Simulation summary

Formula, Space group, System, Theory, Remark, Result
wurtzite GaN, P63mc, "B on Ga's site next to interstitial Be, charge 0, atom: Be with 2 N at 1.64 to 1.66 Å, 1 B at 2.00 Å and 1 Ga at 2.09 Å, part of the defect", r2SCAN ΔSCF, "such values missed their lab check, which had only other elements", ΔEB(Be 1s) relative to Be_Ga (q = -1) -0.16 eV
β-phase Si3N4 (0001) surface with areal densities of 6.0 NH2/nm² and 6.0 NH/nm², -, "band of the antisymmetric N-H stretch of weakly hydrogen-bonded NH2 bonded to Si (one mode per cell) at the reacting site before the step N-HfCl(NH2)2* + NH3 → N-Hf(NH2)3* + HCl (earlier: HfCl4 binds at N-H and loses Cl as HCl, then NH3 replaces the grafted group's Cl with NH2, releasing HCl (twice)), supercell cross-section 1.5 nm²", r2SCAN+rVV10, not checked against measurements, out-of-plane IR intensity per cell 2.1 km/mol
amorphous In-Zn-O with In:Zn = 5:1, -, "O atom (bonded to 4 In; 2.89 Å from the defect) at an O vacancy holding one H (charge +1; as H on metal; the missing O was bonded to 3 In; nearest metals In at 1.9 Å, In at 2.0 Å, In at 2.1 Å, In at 3.6 Å and In at 3.7 Å)", r2SCAN meta-GGA, such values missed their lab check; a learned potential made the glass, NQCC C_Q for ¹⁷O 4.85 MHz; asymmetry parameter of the nuclear quadrupole interaction 0.11
otherwise clean (001) surface of GaAs in the β2(2×4) structure, -, "reaction Ga(C2H5)2* → GaC2H5* + H* + C2H4(g) (β-hydride elimination; the group's β H atom goes to a surface As atom that is two bonds from its site) at a threefold atom at the trench's edge and the dimer atom that it bears (Ga-H and As-Ga(C2H5)2), periodic surface cell, 2.55 nm²", rev-vdW-DF2//r2SCAN+rVV10, not checked against measurements, product desorption energy 0.38 eV
amorphous 3:1:2 indium-gallium-zinc oxide, -, "O atom (bonded to 1 In and 2 Ga; 3.21 Å from the defect) at an O vacancy (charge 0; the missing O was bonded to 1 In and 2 Zn; nearest metals Zn at 1.7 Å, Zn at 1.8 Å, In at 1.8 Å, In at 3.2 Å and Ga at 3.5 Å)", LAK on r2SCAN geometries, such values missed their lab check; a learned potential made the glass, NQCC C_Q for ¹⁷O 4.85 MHz
CH3-terminated Si(111) (one CH3 per surface Si atom), -, "N atom (in N2O; bonded to N, and to C of the surface) of reacted N2O (turned into CH3N2O (with CH3 from the slab, on Si)), at a coverage of 0.87/nm²", r2SCAN on r2SCAN+rVV10 geometries, "other products may be lower; less sure, as electrons probably drifted into a level that the hole pulls down", "final-state Bader charge of N, including the core-hole charge -0.74 e; ΔN_Bader of the adsorbate (core-hole state minus ground state, overestimates charge transfer) 0.84"
gaseous Ru(allyl)Cl(CO)3, -, name: (allyl)tricarbonylchlororuthenium, binary-encounter-Bethe (BEB) theory on G0W0 levels//ωB97X-D3(BJ), not checked against measurements, 10 eV total electron ionisation (EI) cross-section 0.215 Å²; 12 eV total electron ionisation (EI) cross-section 1.58 Å²; 15 eV total electron ionisation (EI) cross-section 4.17 Å²; 20 eV total electron ionisation (EI) cross-section 9.26 Å²; 30 eV total electron ionisation (EI) cross-section 17.4 Å²; 50 eV total electron ionisation (EI) cross-section 24.3 Å²
bare Ir(111) surface, -, "band of the rock of CH2 bonded to C and Ir (mixed with the rock of CH3 bonded to C; one mode per cell) at the reacting site before the step Et* + H* → C2H6 (earlier: C2H6 dissociates at a bond to H), supercell cross-section 1.0 nm²", rev-vdW-DF2, not checked against measurements, out-of-plane IR intensity per cell 0.0 km/mol